Computed values

1. tetragonal Ti2Rh (I4/mmm, no. 139), Ru atom occupying a Rh lattice site, 1 of 9 replaced: TM (remark: doubtful: it includes the strain energy of another functional's geometry) substitution energy 0.22 eV
2. C40 MoSi2, Nb atom occupying a Si lattice site, 1 of 18 replaced: DFT-PBEsol substitution energy 2.43 eV
3. monoclinic CoPd3Si4 (Pm, no. 6), Bi atom occupying a Si lattice site (site 4 of 4), 1 of 16 replaced: TM (remark: doubtful: it includes the strain energy of another functional's geometry) substitution energy 2.28 eV
4. C14 NbCo2, Ni atom occupying a Co lattice site (site 1 of 2), 1 of 24 replaced: DFT (r2SCAN) substitution energy -0.18 eV
5. rhombohedral Cd2HgSe3 (R3, no. 146), Ga atom occupying a Cd lattice site (site 2 of 2), 1 of 8 replaced: DFT (r2SCAN) (remark: doubtful) substitution energy 0.76 eV
6. cubic TaRh7 (Fm-3m, no. 225), Ir atom occupying a Rh lattice site (next to 12 Rh), 1 of 28 replaced: DFT (r2SCAN) substitution energy -0.14 eV
7. In6N2P3As (P3m1), Ge substituting for P (site 1 of 3), 1 in 9: DFT-PBEsol substitution energy 1.33 eV
8. diamond-cubic Ge (Fd-3m, no. 227), substitutional Ru, 1 of 54 replaced: DFT-PBEsol substitution energy 1.43 eV
9. SiTe2, Al atom occupying a Si lattice site in a sheet, 1 of 8 replaced: TM (remark: doubtful: it includes the strain energy of another functional's geometry) substitution energy -0.23 eV
10. tetragonal MgC2 (P42/mnm, no. 136), Cu atom occupying a Mg lattice site, 1 of 16 replaced: DFT-PBEsol substitution energy 3.01 eV
11. Ti2Sn (P63/mmc), Si substituting for Sn, 1 in 12: DFT-PBEsol substitution energy -0.63 eV
12. rhombohedral Zr2VAl3 (R-3m, no. 166), Si atom occupying an Al lattice site, 1 of 12 replaced: DFT (r2SCAN) substitution energy -0.42 eV